Simulation summary

Ni6SiAs [P4/mmm] / PET-OMat-S (machine-learned potential) / lowest optical phonon frequency at Γ (imaginary shown as negative) 121.8 cm^-1
silver aluminium selenide (AgAlSe₂) [R3̄m] / DFT-PBEsol / ΔE_f -0.50 eV atom⁻¹
Cd₃SnSe₄ [Pm3̄m] / DFT-HSE06 / calculated VBM–CBM gap 0.00 eV
ZrNiCuAl [F4̄3m] / DFT-r2SCAN / ΔE_f -0.52 eV atom⁻¹
Au₂Cu₂In [C2/m] / DFT-PBEsol / volume per atom 15.5 Å3/atom
Mg₂Sn₂GeO₈ [C2] / mBEEF / volume per atom 11.7 Å3/atom
AgRh₄Ti₅ [P4/mmm] / DFT-PBEsol / single-crystal elastic constant C33 238.9 GPa / single-crystal elastic constant C44 56.97 GPa / Poisson's ratio ν_H in the Hill approximation 0.368 / aggregate compressional wave velocity V_P 5.467 km s⁻¹ / transverse elastic wave velocity in the polycrystal 2.498 km s⁻¹ / θ_D from the mean sound velocity 340.8 K
MgScCuSn [F-43m], on the lattice of MgScPdSn / DFT-PBEsol (remark: without LO-TO splitting) / highest-frequency Γ mode without LO–TO splitting 228 cm^-1
CuV₂O₄ [Fd3̄m] / r²SCAN+rVV10 (remark: not the ground state) / magnetic moment per atom 0.43 μB/atom
scheelite-type CaMoO4 [I41/a], +2% uniaxial strain along [001], other dimensions held / DFT-r2SCAN / lowest optical phonon frequency at Γ (imaginary shown as negative) 109.0 cm^-1 / mean high-frequency relative permittivity 3.687 / direction-averaged n(0) 1.920 / signed birefringence (n_ε − n_ω) 0.003 [measured: unstrained CaMoO4 (powellite, I41/a): size of the birefringence 0.011 (at 589 nm); unstrained CaMoO4 (powellite, tetragonal, I41/a): refractive index 1.974 (at 589 nm)]
MgNa₂SnS₄ [I4̄] / DFT-HSE06 / theoretical density 2.530 g/cm^3 / average nearest-neighbor distance ⟨d_NN⟩ 2.501 Å / a-axis length 6.397 Å / mean interatomic distance between sodium and its 4 nearest neighbouring atoms 2.792 Å
Na₂ZnGeTe₄ [I4̄] / DFT-PBEsol / volume per atom 32.5 Å3/atom
CsSrInI₆ [P312] / PET-MAD-S 1.6 (machine-learned potential) / ΔE_f -1.48 eV atom⁻¹
InAl₅As₃Bi₃ [P3m1] / PET-OMAD-S (machine-learned potential) / volume per atom 28.1 Å3/atom
Ag2InBS4 [I-4], +3% biaxial strain in the (001) plane, other dimensions held / r²SCAN+D3(BJ) (remark: without LO-TO splitting) / highest-frequency Γ mode without LO–TO splitting 566 cm^-1
Pd₂AgZn [Fm3̄m], pressure: 12 GPa / DFT-r2SCAN / average DOS within approximately ±0.2 eV of the Fermi level 0.164 states/eV per atom / mean carrier speed at the Fermi energy 10.57 10⁵ m/s